Simulation summary

## FeNi3Si2 (Amm2)
DFT-PBE results
remark: doubtful: it includes the strain energy of another functional's geometry
formation energy referenced to the I4/mmm phases of Fe2Si and Ni2Si: 53.27 meV/atom